First-principles data

Within PBEsol on HSE06 geometries, interstitial technetium in silicon (charge -1, spin 1, about Td symmetry, nucleus: Tc with 10 Si at 2.44 to 2.72 Å, part of the defect and with the most spin) (remark: not checked against measurements; sensitive to the k-mesh) is found to have a quadrupole coupling eQVzz/h of ⁹⁹Tc of 0.00 MHz.
Within PBEsol on HSE06 geometries, a technetium dopant on a silicon site in low quartz (silica) (charge +2, spin 1/2, about C2 symmetry, nucleus: Tc with 4 O at 1.74 to 1.75 Å, part of the defect and with the most spin) (remark: not checked against measurements; the sign means little, as η is near 1) is found to have a quadrupole coupling eQVzz/h of ⁹⁹Tc of 15.0 MHz.
A technetium dopant on a gallium site in IGZO (P2/m, #10) (Ga and Zn ordered in rows, charge +2, spin 1, about Cs symmetry, nucleus: Tc with 5 O at 1.78 to 2.10 Å, part of the defect and with the most spin) was studied in HSE06 (remark: not checked against measurements), where its quadrupole coupling eQVzz/h of ⁹⁹Tc equals 60.4 MHz and its η equals 0.33.